r2SCAN+D3(BJ) gives Sb substituting for Sn (site 4 of 4) in Sn4GeS4Se6 in P1 (1 in 8) a lattice constant a of 3.723 Å, a lattice constant b of 8.876 Å, a lattice constant c of 11.58 Å, a mean distance from the doped site to its 6 nearest neighbours of 2.693 Å and a change in volume per atom of 0.099 %.
GGA-PBEsol predicts that a (110)-oriented surface of Ti₂CrTe₄ in C2/m, No. 12 (7.2 Å film) has a calculated band gap of 0.0 eV.
HSE predicts that a film with its surfaces parallel to the (100) planes of AlInSrTe₄ (about 12 Å thick (on the ordered crystal's own axes), with Se for the outermost Te) has a calculated band gap of 1.9 eV.
HSE predicts that silver-site magnesium (MgAg) in Zn₃AgLa₄ in P4/mmm, No. 123 (1 in 4) has a density of states within about 0.4 eV of the Fermi level of 0.789 states/eV per atom.